First-principles data

[an optimally tuned hybrid with spin-orbit coupling] rhombohedral SbAsTe₃ (No. 161): theoretical band gap = 1.2 eV
[r²SCAN+rVV10] trigonal rubidium platinum rhodium sulfide (RbPt₂RhS₆) (No. 162): theoretical band gap = 1.7 eV
[HSE06] tetragonal Tl₃Bi₂O₄I₃ (No. 123): theoretical band gap = 2.1 eV
[r²SCAN+rVV10] triclinic K₃HTeO₅ (No. 1): theoretical band gap = 3.2 eV